Computed values

1. bare Mo(110) versus amorphous Si3N4 with 4.3 NH2 and 4.3 NH per nm², initial uptake of Mo(CO)6 after the inhibitor 2,2,6,6-tetramethyl-3,5-heptanedione (enol) (100 Pa; a full layer wherever it stays), precursor at 10 Pa: transition-state theory on rev-vdW-DF2//r²SCAN+rVV10 (no better than guessing on published processes) (remark: this method missed its lab check on sticking probabilities; first steps on ideal surfaces, not a film's selectivity; one patch of a glass that a learned potential made; the slab has a lower form; this approach missed its lab check on selectivity; uptake on Mo(110) is rough) log10 of the uptake rate ratio of Mo(110) to Si3N4 at 150 °C 9.5, log10 of the uptake rate ratio of Mo(110) to Si3N4 at 250 °C 7.4, log10 of the uptake rate ratio of Mo(110) to Si3N4 at 350 °C 6.0